DFT results

Calculations on NiFe<sub>3</sub>B<sub>4</sub> (space group Cm, #8) with MACE-MPA-0 (machine-learned potential) yield a shear modulus (Hill average) of 141.5 GPa and a Young's modulus (Hill average) of 353.0 GPa.